First-principles data

## Cu2TiP2 (P-3m1)
r2SCAN results
cell volume per atom: 14.3 Å³/atom

## Cu4TiTe4 (I-42m)
PET-OMAD-S (machine-learned potential) results
enthalpy of formation: -0.24 eV/atom